Computed values

At the PET-OMat-S+D3(BJ) (machine-learned potential) level, a 2D slab of SbAsSe2Te (remark: without LO-TO splitting) shows a highest zone-center phonon of 234 cm⁻¹.
According to r²SCAN, vacancy-ordered double perovskite rubidium hexabromostannate(IV) (-0.75% biaxial strain parallel to (001)) has an energy relative to the unstrained cell of 0.287 meV/atom and a mean in-plane stress, positive in tension of -0.156 GPa.
According to SevenNet-l3i5 (machine-learned potential), orthorhombic TiHf3O8 (Cmmm, no. 65) (constrained to the Hf3ZrO8 lattice) (remark: without LO-TO splitting) has a highest zone-center phonon of 648 cm⁻¹.
At the PBE level, cubic AuCa2As (Fm-3m, no. 225) (-1.5% biaxial strain parallel to (110)) (remark: doubtful: the gap is so narrow that the bands may be crossed or inverted) shows a calculated smallest direct gap of 0.218 eV.
At the PBEsol level, Pb2ZrTiO6 (Pmm2) (-1% biaxial strain in the (001) plane) (remark: doubtful) shows an electron effective mass of 1.04 electron masses.
At the r²SCAN level, monoclinic ZrSr2CAs4 (C2/m, no. 12) shows a density of states within about 0.2 eV of the Fermi level of 0.475 states/eV per atom.
At the r2SCAN+rVV10 level, monoclinic RePdSe2Te2 (Pm, no. 6) shows a mean distance from the Pd site to its 6 nearest neighbours of 2.646 Å.
According to PET-OMat-S (machine-learned potential), Ga6N5As (Cm) (remark: without LO-TO splitting) has a highest zone-center phonon of 623 cm⁻¹.